Simulation summary

Calculations on a Sc substitutional on In in chalcopyrite InAgTe₂ (1/8 substitution) with r2SCAN yield a lattice constant a of 6.520 angstrom, a c of 12.83 angstrom, an average nearest-neighbor distance at the 4-coordinate dopant site of 2.800 angstrom and a relative change in volume per atom of -0.036 %.
Calculations on a Se substitutional on Br in WCl₃Br (space group C2/m, #12) (1/6 substitution) with rVV10 yield a lattice constant a of 11.95 angstrom, a cell length b of 6.699 angstrom, a c of 8.040 angstrom, an average nearest-neighbor distance at the 2-coordinate dopant site of 2.554 angstrom and a relative change in volume per atom of -0.820 %.